Calculations on the thallium tin selenide Tl2Sn2Se3 (No. 12) with r2SCAN+rVV10 yield an interband ε_2 at 3 eV of 20 and an interband ε_2 at 5 eV of 6.0. Calculations on the yttrium zinc fluoride YZnF6 (No. 225) with r²SCAN yield an interband ε_2 at 0.5 eV of 4.8, an interband ε_2 at 0.75 eV of 0.07, an interband ε_2 at 1 eV of 1.0, an interband ε_2 at 1.25 eV of 0.46, an interband ε_2 at 1.5 eV of 0.23 and an interband ε_2 at 2 eV of 0.03.